First-principles data

Calculations on Cs2MnTe2 (Ibam) with r2SCAN+rVV10 yield a Bader partial charge averaged over Cs sites of 0.76 e, a Bader partial charge averaged over Mn sites of 0.90 e and a Bader partial charge averaged over Te sites of -1.21 e. With DFT (r2SCAN), we obtain for NiAl4 (No. 15) a Ni–Al nearest-neighbor distance of 2.35 angstrom and a nearest-neighbour spacing d(Al–Al) of 2.56 angstrom. Calculations on C16H12ClNO2S (No. 9) with r2SCAN+rVV10 yield a C–Cl nearest-neighbor distance of 1.73 angstrom. With r2SCAN+rVV10, we obtain for Rb2AlBS4 (No. 70) a B–S nearest-neighbor distance of 1.97 angstrom, an Al–S nearest-neighbor distance of 2.22 angstrom and a Rb–S nearest-neighbor distance of 3.34 angstrom. With DFT (r2SCAN), we obtain for TiTa5Nb2 (No. 139) an absorption cross section per particle volume (C_abs/V) for a small sphere immersed in water, 400 to 700 nm of 18 μm²/μm³ and an absorption cross section per particle volume (C_abs/V) for a small sphere immersed in water, 700 to 1350 nm of 3.6 μm²/μm³. With r2SCAN+rVV10, we obtain for Fr2RbSbBr6 (No. 225) a formation energy per atom of -1.5 eV/atom. Calculations on Ti2MnSi3 (No. 194) with DFT (r2SCAN) yield a Mn–Si nearest-neighbor distance of 2.37 angstrom and a Ti–Si nearest-neighbor distance of 2.75 angstrom. Calculations on CsBa2SnS4Cl (P21/c) with r2SCAN+rVV10 yield a formation energy per atom of -1.9 eV/atom. Calculations on Tl2AgAsCl6 (No. 87) with r2SCAN+rVV10 yield an effective mass of holes in the a–b plane of 0.41 m_e and an effective hole mass along the crystallographic c axis of 1.0 m_e. With DFT (r2SCAN), we obtain for LaPd2Zn (No. 166) an imaginary dielectric function ε2 (interband only) at 3 eV of 11 and an imaginary dielectric function ε2 (interband only) at 5 eV of 6.2. With DFT (r2SCAN), we obtain for full-Heusler Ni2NbGa a reflectance (λ = 450 nm) of 48 %, a reflectance (λ = 550 nm) of 49 %, a reflectance (λ = 633 nm) of 48 % and a reflectance (λ = 650 nm) of 48 %. Calculations on La6Ge2C (No. 14) with DFT (r2SCAN) yield a formation energy per atom of -0.6 eV/atom. Calculations on YCo3O6 (No. 12) with r2SCAN+U shifted to the HSE06 gap yield a n(589 nm, E ⊥ ab) of 2.19, a refractive index for 589 nm light polarised parallel to the a-axis of 2.33 and an index of refraction along b at a wavelength of 589 nm of 2.33. With DFT (r2SCAN), we obtain for Ba2PtAu6Zn (No. 12) a magnitude of CQ(Zn) of 21.5 MHz and a frequency of the uppermost Zn NQR line of 6.41 MHz. Calculations on SrWNiP2 (I-4m2) with DFT (r2SCAN) yield a N(EF) including spin-orbit coupling of 0.43 per eV per atom. Calculations on Ba2Ir3AuSn4 (No. 115) with DFT (r2SCAN) yield a maximum ρλ over the transport axes of 58.0 ×10⁻¹⁶ Ω m².